F2 adsorbed on hydroxylated monoclinic HfO2(001), with 7.6 bridging OH per nm², coverage 0.95 per nm², intact by r²SCAN+rVV10 (remark: at best metastable, as a reacted form is lower in r2SCAN+rVV10) => shortest non-bonded adsorbate F to surface O distance 2.22 angstrom, largest change in F-F bond length on adsorption 0.059 angstrom